DFT results

* (11-20)-oriented GaAlNAs surface (P3m1), d_slab = 7.0 Å: DFT (PBEsol) mean nearest-neighbour distance 2.012 Å, film thickness measured between the outermost atomic centers 6.687 Å, closest atom–atom distance 1.834 Å